MACE-MPA-0 (machine-learned potential) run on YAlSi2O7 (space group C2, No. 5) finished: volume = 11.3 Å³ per atom
HISS run on MgRuIrSn (space group Imm2, No. 44) finished: volume = 15.2 Å³ per atom
LDA run on PbCd3Se2S2 (space group C2, No. 5) finished: volume = 26.7 Å³ per atom
GFN1-xTB (tight binding) run on Ga5P3As2 (space group Cm) finished: volume = 23.0 Å³ per atom